r2SCAN meta-GGA gives rhombohedral Pd$_4$Au$_3$ (space group R$\bar{3}$m, #166) a crystallographic density D$_x$ of 14.99 g/cm^3, an energy above the convex hull of competing phases of 82 meV/atom, an atomization energy per atom of 3.82 eV/atom and a density of states at the Fermi level of 0.90 per eV per atom.